First-principles data

When BaAg<sub>2</sub>GeSe<sub>2</sub>S<sub>2</sub> in C2, No. 5 is calculated with r2SCAN+rVV10 and r2SCAN, the elastic tensor component C<sub>44</sub> is 21.8 GPa, the elastic tensor component C<sub>55</sub> is 21.5 GPa, the elastic tensor component C<sub>66</sub> is 18.7 GPa, the elastic tensor component C<sub>15</sub> is -11.6 GPa, the elastic tensor component C<sub>25</sub> is -9.7 GPa and the elastic tensor component C<sub>35</sub> is -12.7 GPa. We ran DFT-r2SCAN on SrZnO<sub>2</sub> in P3<sub>1</sub>21, No. 152 and found that its maximum squared thickness-shear coupling factor is 25.0 %, its largest effective e<sub>31</sub> of a substrate-clamped film is 1.87 C/m² and its largest energy harvesting figure of merit e<sub>31</sub>,f²/ε is 24.4 GPa.